Simulation summary

crystal & symmetry & case & functional & remark & surface energy σ [J m⁻²] & experiment \\
\hline
In$_{2}$Ni$_{2}$Ca (010) surface & C2/m, no. 12 & 6.0 Å thick film & r²SCAN & - & 1.09 & - \\
Ni$_{2}$Pt$_{4}$CoFe (100) surface & I4/mmm, no. 139 & 7.6 Å thick film & HSE06 & doubtful: it includes the strain energy of another functional's geometry & 1.97 & - \\
2H-gold (11$\bar{2}$0) surface & - & 8.5 Å thick film & HSE06 & doubtful: it includes the strain energy of another functional's geometry & 0.89 & Au (fcc, Fm-3m): mean surface energy 1.4 J/m² (solid surface tension) \\
GaAg$_{2}$BS$_{4}$ (100) surface & I$\bar{4}$, no. 82 & 11.0 Å thick film & HISS & doubtful: it includes the strain energy of another functional's geometry & 0.75 & - \\
Sr2SnSb2 & P4/mbm & (100) surface, 16.4 Å film & PET-OMAD-S (machine-learned potential) & - & 0.44 & - \\
Rh3Pt7 & C2/m & (100) surface, 6.9 Å film & r2SCAN+SOC & doubtful: it includes the strain energy of another functional's geometry & 2.20 & - \\
Al$_{3}$Cu$_{2}$NiHf$_{2}$Sc (010) surface & Amm2, no. 38 & 5.6 Å thick film & MACE-MPA-0 (machine-learned potential) & - & 2.00 & - \\
SnNiBa (001) surface & P2$_{1}$3, no. 198 & 13.7 Å thick film & optB86b-vdW & doubtful: it includes the strain energy of another functional's geometry & 0.93 & - \\
Cu$_{3}$Pt$_{2}$ (001) surface & P4$_{2}$/m, no. 84 & 7.6 Å thick film & HSE06 & doubtful: it includes the strain energy of another functional's geometry & 1.71 & - \\
Sc4WRu5 & P4/mmm & (110) surface, 4.4 Å film & PBEsol & - & 2.14 & - \\
Nb$_{3}$Ti$_{2}$N$_{5}$ (010) surface & C2/m, no. 12 & 6.5 Å thick film & HSE06 & doubtful: it includes the strain energy of another functional's geometry & 1.45 & - \\
AuLaO (11$\bar{2}$0) surface & R$\bar{3}$m, no. 166 & 6.1 Å thick film & vdW-DF2 & doubtful: it includes the strain energy of another functional's geometry & 0.75 & - \\
Mg2CdZnO4 & P3m1 & (11-20) surface, 8.3 Å film & HSE06 & - & 1.03 & - \\
Ta2W5 & R-3m & (0001) surface, 6.4 Å film & EAM (force field) & - & 3.09 & - \\
Pd$_{2}$Co$_{3}$Fe (11$\bar{2}$0) surface & P3m1, no. 156 & 7.8 Å thick film & LDA & doubtful: it includes the strain energy of another functional's geometry & 2.57 & - \\
Co4Pt3Pd2Ni & P4/mmm & (110) surface, 5.6 Å film & r²SCAN & - & 2.02 & - \\
Ga$_{2}$FeY$_{8}$ (110) surface & C2/m, no. 12 & 14.3 Å thick film & PBEsol & - & 1.07 & - \\
AlMoNbTi (110) surface & P4mm, no. 99 & 9.2 Å thick film & PBEsol & - & 2.35 & - \\
GaCo$_{3}$Sc$_{2}$ (10$\bar{1}$0) surface & P6$_{3}$/mmc, no. 194 & 8.6 Å thick film & r²SCAN & - & 1.90 & - \\
dihafnium sulfide (Hf$_{2}$S) & P6$_{3}$/mmc, no. 194 & (11$\bar{2}$0)-oriented surface, 5.0 Å thick film & PBEsol & - & 2.00 & - \\
CrV$_{4}$Ti (010) surface & C2/m, no. 12 & 10.4 Å thick film & r²SCAN & - & 2.47 & - \\
RhRu$_{4}$ (0001) surface & P$\bar{3}$m1, no. 164 & 21.3 Å thick film & MACE-MPA-0 (machine-learned potential) & - & 1.95 & - \\
CaBaF$_{2}$ (10$\bar{1}$0) surface & R$\bar{3}$m, no. 166 & 3.8 Å thick film & HSEsol & doubtful: it includes the strain energy of another functional's geometry & 0.46 & - \\
Sn$_{2}$CaRb$_{2}$Se$_{4}$ (010) surface & C2/m, no. 12 & 8.3 Å thick film & PET-OMat-S (machine-learned potential) & - & 0.22 & - \\